When an O atom (of a hydroxyl; neighbours Zn at 1.98 Å (which has 4 O), Zn at 2.07 Å (5 O), Zn at 2.40 Å (5 O); H at 0.977 Å; 0.98 Å from the defect) at interstitial H (charge +1; as a hydroxyl; nearest metals Zn at 2.4 Å, Zn at 2.5 Å, Zn at 2.6 Å, Zn at 2.8 Å and Zn at 2.8 Å) in amorphous Ga-Zn oxide (Ga:Zn = 1:5) (1 eV broadening, energy scale calibrated to ZnO's measured peak) is calculated with r²SCAN with half a core hole (remark: such values missed their lab check; a learned potential made the glass), the oxygen K-edge photoabsorption onset (defined by σ reaching 0.25 Mb) is 533.50 eV, the O K-edge XAS intensity-weighted average energy (IWAE, 528–548 eV) is 540.11 eV, the energy position of peak 1 of 5 in the O K-edge X-ray absorption near-edge structure is 536.0 eV, the E_peak (O K-edge XAS, 2nd of 5 peaks) is 537.7 eV, the position of the 3rd of 5 oxygen K-edge X-ray absorption peaks is 540.8 eV and the X-ray absorption peak energy Ep (O K edge, 4th of 5 peaks) is 542.7 eV. When an O atom (of a hydroxyl; neighbours Ga at 1.95 Å (which has 5 O), Zn at 2.10 Å (4 O), Zn at 2.10 Å (5 O); H at 1.000 Å; 1.0 Å from the defect) at interstitial H (charge +1; as a hydroxyl; nearest metals Ga at 2.4 Å, Zn at 2.5 Å, Zn at 2.5 Å, Ga at 2.7 Å and Ga at 2.8 Å) in a-GaZnO (Ga:Zn = 2:1) (smeared by 1 eV, energy axis anchored to the peak position measured for ZnO) is calculated with r²SCAN with a full core hole (remark: such values missed their lab check; a learned potential made the glass), the oxygen K-edge photoabsorption onset (defined by σ reaching 0.25 Mb) is 534.22 eV, the O K-edge XAS intensity-weighted average energy (IWAE, 528–548 eV) is 539.40 eV and the energy position E_max of the only O K-edge XAS maximum is 538.5 eV. We ran r²SCAN with a full core hole on an O atom (neighbours Zn at 2.03 Å (which has 4 O), In at 2.15 Å (5 O), In at 2.28 Å (5 O), In at 2.32 Å (5 O); 2.6 Å from the defect) at an O vacancy (charge +2; the missing O was bonded to 4 In and 1 Zn; nearest metals Zn at 2.2 Å, In at 2.5 Å, In at 2.6 Å, In at 2.7 Å and In at 2.8 Å) in a-InZnO (In:Zn = 5:1) (smeared by 1 eV, energy axis anchored to the peak position measured for ZnO) (remark: such values missed their lab check; a learned potential made the glass) and found that its oxygen K-edge photoabsorption onset (defined by σ reaching 0.25 Mb) is 531.39 eV, its O K-edge XAS intensity-weighted average energy (IWAE, 528–548 eV) is 538.04 eV, its energy position of peak 1 of 3 in the O K-edge X-ray absorption near-edge structure is 533.5 eV, its E_peak (O K-edge XAS, 2nd of 3 peaks) is 536.7 eV and its position of the 3rd of 3 oxygen K-edge X-ray absorption peaks is 539.6 eV. We ran LAK with a full core hole on r²SCAN geometries on an O atom (neighbours Zn at 1.98 Å (which has 5 O), In at 2.14 Å (6 O), In at 2.22 Å (4 O), In at 2.35 Å (6 O); 3.53 Å from the defect) at an O vacancy (charge 0; the missing O was bonded to 1 In, 1 Ga and 1 Zn; nearest metals In at 1.8 Å, Ga at 2.0 Å, Zn at 2.2 Å, In at 3.3 Å and In at 3.5 Å) in amorphous In-Ga-Zn oxide (In:Ga:Zn = 2:3:1) (1 eV broadening, energy scale calibrated to ZnO's measured peak) (remark: such values missed their lab check; a learned potential made the glass; includes a lasting rearrangement of the glass) and found that its oxygen K-edge photoabsorption onset (defined by σ reaching 0.25 Mb) is 531.56 eV, its O K-edge XAS intensity-weighted average energy (IWAE, 528–548 eV) is 538.27 eV, its energy position of peak 1 of 2 in the O K-edge X-ray absorption near-edge structure is 534.2 eV and its E_peak (O K-edge XAS, 2nd of 2 peaks) is 538.7 eV. When an O atom (neighbours Ga at 1.87 Å (which has 4 O), Zn at 2.01 Å (4 O), Zn at 2.06 Å (4 O), In at 2.15 Å (5 O)) in amorphous In-Ga-Zn oxide (In:Ga:Zn = 1:3:6) (defect-free, quenched sample 8, 1 eV broadening, energy scale calibrated to ZnO's measured peak) is calculated with r²SCAN with a full core hole (remark: such values missed their lab check; a learned potential made the glass), the oxygen K-edge photoabsorption onset (defined by σ reaching 0.25 Mb) is 532.68 eV, the O K-edge XAS intensity-weighted average energy (IWAE, 528–548 eV) is 538.78 eV, the energy position of peak 1 of 4 in the O K-edge X-ray absorption near-edge structure is 534.6 eV, the E_peak (O K-edge XAS, 2nd of 4 peaks) is 539.3 eV, the position of the 3rd of 4 oxygen K-edge X-ray absorption peaks is 541.9 eV and the X-ray absorption peak energy Ep (O K edge, 4th of 4 peaks) is 545.4 eV. We ran r²SCAN with a full core hole on the mean spectrum of 8 random O atoms in amorphous phase of In-Ga-Zn-O with 1:3:2 cation stoichiometry (non-defective cell, melt-quench realization 8, spectrum broadened by 1 eV, photon energies calibrated using the experimental ZnO peak) (remark: such values missed their lab check; a learned potential made the glass) and found that its oxygen K-edge photoabsorption onset (defined by σ reaching 0.25 Mb) is 532.46 eV, its O K-edge XAS intensity-weighted average energy (IWAE, 528–548 eV) is 538.65 eV, its energy position of peak 1 of 3 in the O K-edge X-ray absorption near-edge structure is 535.0 eV, its E_peak (O K-edge XAS, 2nd of 3 peaks) is 537.9 eV and its position of the 3rd of 3 oxygen K-edge X-ray absorption peaks is 545.1 eV. When an O atom (neighbours Ga at 1.86 Å (which has 4 O), In at 2.13 Å (4 O), In at 2.19 Å (5 O); 1.49 Å from the defect) at an O vacancy (charge +2; the missing O was bonded to 2 In and 1 Ga; nearest metals Ga at 1.8 Å, In at 2.4 Å, In at 2.6 Å, Zn at 3.2 Å and In at 3.5 Å) in amorphous phase of In-Ga-Zn-O with 5:1:6 cation stoichiometry (smeared by 1 eV, energy axis anchored to the peak position measured for ZnO) is calculated with r²SCAN with half a core hole (remark: such values missed their lab check; a learned potential made the glass), the oxygen K-edge photoabsorption onset (defined by σ reaching 0.25 Mb) is 531.41 eV, the O K-edge XAS intensity-weighted average energy (IWAE, 528–548 eV) is 538.36 eV, the energy position of peak 1 of 2 in the O K-edge X-ray absorption near-edge structure is 533.5 eV and the E_peak (O K-edge XAS, 2nd of 2 peaks) is 545.4 eV. When an O atom (of a hydroxyl; neighbours Ga at 1.89 Å (which has 4 O), In at 2.16 Å (5 O), In at 2.61 Å (6 O); H at 1.040 Å; 1.04 Å from the defect) at interstitial H (charge +1; as a hydroxyl; nearest metals Ga at 2.4 Å, Ga at 2.7 Å, In at 2.8 Å, In at 2.8 Å and In at 2.8 Å) in a-InGaO (In:Ga = 1:1) (smeared by 1 eV, energy axis anchored to the peak position measured for ZnO) is calculated with r²SCAN with a full core hole (remark: such values missed their lab check; a learned potential made the glass), the oxygen K-edge photoabsorption onset (defined by σ reaching 0.25 Mb) is 533.38 eV, the O K-edge XAS intensity-weighted average energy (IWAE, 528–548 eV) is 539.73 eV, the energy position of peak 1 of 2 in the O K-edge X-ray absorption near-edge structure is 534.6 eV and the E_peak (O K-edge XAS, 2nd of 2 peaks) is 540.5 eV. When an O atom (neighbours In at 2.04 Å (which has 5 O), In at 2.09 Å (6 O), In at 2.12 Å (5 O)) in a-InZnO (In:Zn = 2:1) (quenched sample #3, defects: none, rearranged to lower energy, broadening: 1 eV, energy calibration: measured ZnO peak) is calculated with r²SCAN with half a core hole (remark: such values missed their lab check; a learned potential made the glass), the oxygen K-edge photoabsorption onset (defined by σ reaching 0.25 Mb) is 531.11 eV, the O K-edge XAS intensity-weighted average energy (IWAE, 528–548 eV) is 538.45 eV, the energy position of peak 1 of 3 in the O K-edge X-ray absorption near-edge structure is 534.1 eV, the E_peak (O K-edge XAS, 2nd of 3 peaks) is 538.9 eV and the position of the 3rd of 3 oxygen K-edge X-ray absorption peaks is 541.5 eV. When an O atom (neighbours Ga at 1.97 Å (which has 5 O), In at 2.13 Å (7 O), In at 2.17 Å (5 O), Zn at 2.40 Å (5 O)) in amorphous phase of In-Ga-Zn-O with 2:1:2 cation stoichiometry (non-defective cell, melt-quench realization 5, spectrum broadened by 1 eV, photon energies calibrated using the experimental ZnO peak) is calculated with r²SCAN with a full core hole (remark: such values missed their lab check; a learned potential made the glass), the oxygen K-edge photoabsorption onset (defined by σ reaching 0.25 Mb) is 531.49 eV, the O K-edge XAS intensity-weighted average energy (IWAE, 528–548 eV) is 538.39 eV, the energy position of peak 1 of 2 in the O K-edge X-ray absorption near-edge structure is 533.0 eV and the E_peak (O K-edge XAS, 2nd of 2 peaks) is 539.5 eV. When an O atom (neighbours Ga at 1.93 Å (which has 5 O), In at 2.13 Å (5 O), In at 2.14 Å (5 O); 2.8 Å from the defect) at an O vacancy (charge 0; the missing O was bonded to 2 In and 1 Ga; nearest metals Ga at 1.7 Å, In at 1.9 Å, In at 2.4 Å, In at 3.0 Å and Ga at 3.1 Å) in a-InGaO (In:Ga = 2:1) (smeared by 1 eV, energy axis anchored to the peak position measured for ZnO) is calculated with r²SCAN with a full core hole (remark: such values missed their lab check; a learned potential made the glass), the oxygen K-edge photoabsorption onset (defined by σ reaching 0.25 Mb) is 531.04 eV, the O K-edge XAS intensity-weighted average energy (IWAE, 528–548 eV) is 538.67 eV, the energy position of peak 1 of 4 in the O K-edge X-ray absorption near-edge structure is 533.8 eV, the E_peak (O K-edge XAS, 2nd of 4 peaks) is 537.6 eV, the position of the 3rd of 4 oxygen K-edge X-ray absorption peaks is 540.8 eV and the X-ray absorption peak energy Ep (O K edge, 4th of 4 peaks) is 547.0 eV. We ran r²SCAN with a full core hole on an O atom (neighbours In at 2.07 Å (which has 5 O), In at 2.12 Å (5 O), In at 2.16 Å (5 O)) in reduced-density amorphous InGaZnO4 (ρ = 4.75 g cm⁻³) (non-defective cell, melt-quench realization 8, spectrum broadened by 1 eV, photon energies calibrated using the experimental ZnO peak) (remark: such values missed their lab check; a learned potential made the glass) and found that its oxygen K-edge photoabsorption onset (defined by σ reaching 0.25 Mb) is 531.35 eV, its O K-edge XAS intensity-weighted average energy (IWAE, 528–548 eV) is 538.16 eV, its energy position of peak 1 of 3 in the O K-edge X-ray absorption near-edge structure is 532.8 eV, its E_peak (O K-edge XAS, 2nd of 3 peaks) is 535.6 eV and its position of the 3rd of 3 oxygen K-edge X-ray absorption peaks is 538.7 eV. When an O atom (neighbours Zn at 1.90 Å (which has 3 O), In at 2.11 Å (5 O), In at 2.14 Å (6 O), In at 2.46 Å (6 O); 2.28 Å from the defect) at an O vacancy (charge +2; the missing O was bonded to 2 In and 1 Zn; nearest metals In at 2.3 Å, Zn at 2.4 Å, In at 2.6 Å, Zn at 2.9 Å and In at 3.1 Å) in amorphous phase of In-Ga-Zn-O with 4:1:1 cation stoichiometry (smeared by 1 eV, energy axis anchored to the peak position measured for ZnO) is calculated with LAK with a full core hole on r²SCAN geometries (remark: such values missed their lab check; a learned potential made the glass), the oxygen K-edge photoabsorption onset (defined by σ reaching 0.25 Mb) is 531.41 eV, the O K-edge XAS intensity-weighted average energy (IWAE, 528–548 eV) is 538.37 eV, the energy position of peak 1 of 3 in the O K-edge X-ray absorption near-edge structure is 533.4 eV, the E_peak (O K-edge XAS, 2nd of 3 peaks) is 538.0 eV and the position of the 3rd of 3 oxygen K-edge X-ray absorption peaks is 544.4 eV. We ran r²SCAN with a full core hole on an O atom (neighbours Ga at 1.78 Å (which has 4 O), Ga at 1.78 Å (4 O)) in a-GaZnO (Ga:Zn = 1:1) (non-defective cell, melt-quench realization 1, spectrum broadened by 1 eV, photon energies calibrated using the experimental ZnO peak) (remark: such values missed their lab check; a learned potential made the glass) and found that its oxygen K-edge photoabsorption onset (defined by σ reaching 0.25 Mb) is 531.68 eV, its O K-edge XAS intensity-weighted average energy (IWAE, 528–548 eV) is 538.32 eV and its energy position E_max of the only O K-edge XAS maximum is 533.7 eV. We ran r²SCAN with a full core hole on the mean spectrum of 8 random O atoms in a-InZnO (In:Zn = 1:2) (non-defective cell, melt-quench realization 5, spectrum broadened by 1 eV, photon energies calibrated using the experimental ZnO peak) (remark: such values missed their lab check; a learned potential made the glass) and found that its oxygen K-edge photoabsorption onset (defined by σ reaching 0.25 Mb) is 531.54 eV, its O K-edge XAS intensity-weighted average energy (IWAE, 528–548 eV) is 538.39 eV, its energy position of peak 1 of 2 in the O K-edge X-ray absorption near-edge structure is 533.8 eV and its E_peak (O K-edge XAS, 2nd of 2 peaks) is 537.9 eV. When an O atom (neighbours Ga at 1.81 Å (which has 4 O), In at 2.08 Å (6 O)) in amorphous phase of In-Ga-Zn-O with 2:1:1 cation stoichiometry (non-defective cell, melt-quench realization 8, spectrum broadened by 1 eV, photon energies calibrated using the experimental ZnO peak) is calculated with r²SCAN with a full core hole (remark: such values missed their lab check; a learned potential made the glass), the oxygen K-edge photoabsorption onset (defined by σ reaching 0.25 Mb) is 531.37 eV, the O K-edge XAS intensity-weighted average energy (IWAE, 528–548 eV) is 538.41 eV, the energy position of peak 1 of 3 in the O K-edge X-ray absorption near-edge structure is 533.0 eV, the E_peak (O K-edge XAS, 2nd of 3 peaks) is 537.4 eV and the position of the 3rd of 3 oxygen K-edge X-ray absorption peaks is 546.2 eV.